formula	space group	case	method	remark	result
tetragonal Mg4RhNi	I422	neutral O in an interstitial position (O(i)), supercell size: 24 atoms	DFT-HSE06	-	average DOS within approximately ±0.4 eV of the Fermi level 0.283 states/eV per atom
monoclinic ordered La4AlSbSe1.5S0.5	C2/m	-	HSE12s	-	average DOS within approximately ±0.4 eV of the Fermi level 0.391 states/eV per atom
monoclinic Y3ZrIr8	Cm	neutral missing Y atom (V(Y)) (next to 12 Ir, 1 Y and 3 Zr), supercell size: 36 atoms	r2SCAN+SOC	doubtful: the average over energy may be far from the value at the Fermi level itself, and can even change the other way	average DOS within approximately ±0.4 eV of the Fermi level 0.777 states/eV per atom
Pd7ZnSb2As2	I4/mmm	-	GAM	-	average DOS within approximately ±0.4 eV of the Fermi level 0.423 states/eV per atom
orthorhombic PuRuB4	Cmmm	Hf-on-Pu substitution (Hf(Pu)), site fraction 1/4	DFT-PBEsol	not the ground state	average DOS within approximately ±0.4 eV of the Fermi level 0.708 states/eV per atom; spin polarisation of the electronic states near the Fermi level 61.42 %; total spin moment per cell 13.34 μ_B; largest local magnetic moment (spin contribution) 4.062 μ_B
monoclinic Nb2O2F3	C2/c	Cl-on-O substitution (Cl(O)), site fraction 1/8	DFT-r2SCAN	-	average DOS within approximately ±0.4 eV of the Fermi level 0.304 states/eV per atom
tetragonal Pd5HgAs	P4/mmm	neutral B in an interstitial position (B(i)), supercell size: 28 atoms	TM	-	average DOS within approximately ±0.4 eV of the Fermi level 0.285 states/eV per atom
tetragonal Ba2TiRuO6	I4/mmm	Sr-on-Ba substitution (Sr(Ba)), site fraction 1/6	DFT-PBEsol	-	average DOS within approximately ±0.4 eV of the Fermi level 0.306 states/eV per atom; spin polarisation of the electronic states near the Fermi level -38.18 %; total spin moment per cell 5.977 μ_B; largest local magnetic moment (spin contribution) 1.135 μ_B
tetragonal ScHf3Ir12	P4/mmm	neutral He in an interstitial position (He(i)), supercell size: 32 atoms	DFT-PBEsol	-	average DOS within approximately ±0.4 eV of the Fermi level 0.730 states/eV per atom
tetragonal Mo8Ru	I4/mmm	neutral missing Mo atom (V(Mo)) (next to 6 Mo and 2 Ru), supercell size: 27 atoms	DFT-PBEsol	-	average DOS within approximately ±0.4 eV of the Fermi level 0.795 states/eV per atom
monoclinic Ca2Pd3Sb2	C2/m	neutral missing Pd atom (V(Pd)) (6-fold site), supercell size: 28 atoms	DFT-r2SCAN	-	average DOS within approximately ±0.4 eV of the Fermi level 0.407 states/eV per atom
tetragonal SrRh2Sn2	P4/nmm	neutral Rh on the Sn site (Rh(Sn)) (4-fold site), supercell size: 30 atoms	DFT-r2SCAN	-	average DOS within approximately ±0.4 eV of the Fermi level 0.561 states/eV per atom